DFT results

Task: estimate the r2SCAN+rVV10 result for the reaction O-H* + O-Al(OMe)2* → (O)2Al(OMe)* + MeOH (later ligand exchange; following O-H* + Al(OMe)3 → O-Al(OMe)2* + MeOH; the grafted Al is bonded to one O and one OH of the surface) on OH-functionalized amorphous SiO2 (4.1 groups/nm²) (1.45 nm² supercell) (remark: one patch of a glass that a learned potential made).
Answer: zero-point correction to the activation barrier -0.14 eV and zero-point correction to the reaction energy (to the separated products) -0.05 eV